First-principles data

monoclinic HfO2 (P21/c), Mg on Hf's site next to W on Hf's site, charge +1, spin 1/2, about C1 symmetry, nucleus: Hf with 7 O at 2.03 to 2.21 Å, 2.17 Å from the atom with the most spin by PBEsol on HSE06 geometries (remark: this charge is never the stable one; the isotropic part lacks core polarization) → isotropic hyperfine coupling constant of ¹⁷⁷Hf -14.9 MHz, ¹⁷⁷Hf dipolar HFC A$_{dip}$ (A∥ = A$_{iso}$ + 2A_dip) -0.54 MHz
HfZrO$_4$ (Pc, No. 7), La$_\text{Hf}$-La$_\text{Zr}$, polar orthorhombic phase, Hf and Zr in alternate (001) planes, charge -1, spin 1/2, about C1 symmetry, nucleus: Hf with 7 O at 1.99 to 2.23 Å, 2.21 Å from the atom with the most spin by PBEsol on HSE06 geometries (remark: this charge is never the stable one; the defect's images may have set the spin's place; the isotropic part lacks core polarization) → isotropic hyperfine coupling constant of ¹⁷⁷Hf -18.2 MHz, ¹⁷⁷Hf dipolar HFC A$_{dip}$ (A∥ = A$_{iso}$ + 2A_dip) -0.45 MHz